DFT results

Crystal & Symmetry & Case & Functional & Result \\
\hline
AsIn$_{4}$NPSb & Cm, monoclinic & uniaxial strain ∥ [010]: +1.5%, transverse dimensions constant & HSE06 hybrid DFT & energy relative to the unstrained cell 2.077 meV/atom; uniaxial stress, positive in tension 1.754 GPa \\
AlInN$_{2}$ & P$\bar{4}$m2, tetragonal & uniaxial strain ∥ [100]: +3%, transverse dimensions constant & optB88-vdW & energy relative to the unstrained cell 10.20 meV/atom; uniaxial stress, positive in tension 8.139 GPa \\
lithium tetrathioantimonate & P$\bar{4}$3m, cubic & +0.5% (001) biaxial strain & r2SCAN meta-GGA & energy relative to the unstrained cell 0.138 meV/atom; mean in-plane stress, positive in tension 0.201 GPa \\
arsenic(III) selenide & C2/m, monoclinic & -1.5% axial strain in the [100] direction & PET-OMat-S+D3(BJ) (machine-learned potential) & energy relative to the unstrained cell 0.703 meV/atom; uniaxial stress, positive in tension -0.689 GPa \\